Simulation summary

Calculations on the reaction Nb-O + H2 → Nb-H + H-O of one molecule with one Nb-O bond in amorphous-phase Nb₂O₅ (one bond chosen as representative, 2 Å long, coordination 6 O at the attacked Nb and 2 Nb at the leaving O, angle at that O 163°) with r2SCAN on r2SCAN+rVV10 geometries (remark: not checked against measurements; a learned potential made the glass; the search is unsure in glasses with a metal) yield an energy of the pre-reaction complex relative to the gas-phase molecule and the bare glass of 0.55 eV.